First-principles data

TaRuRhGa(100) surface (I-4m2, #119), slab thickness = 10.3 Å; TM; density of states within about 0.2 eV of the Fermi level: 0.676 states/eV per atom
Ga5BN6 (P-62m, #189); PET-OMat-S (machine-learned potential) (remark: doubtful: it includes the strain energy of another functional's geometry); energy of mixing from BN and GaN in the P-6m2 structure: 118.7 meV/atom